Calculated properties

Task: estimate the PBEsol on HSE06+D3(BJ) geometries result for an O vacancy with added F (charge +1; 0.5 Å into the amorphous HfO2 from the interface; nearest its centre are F at 0.0 Å, Hf at 1.9 Å and O at 2.6 Å) in a stack of a-HfO₂ on monolayer WSe₂ (remark: atoms' shifts narrowly missed their lab check; one small model of the interface; includes a wider rearrangement of the stack; atoms move off their sites).
Answer: change in initial-state Se 3d binding energy caused by the defect at one atom 4.0 Å from its centre -0.04 eV and change in initial-state W 4f binding energy caused by the defect at one atom 4.2 Å from its centre -0.03 eV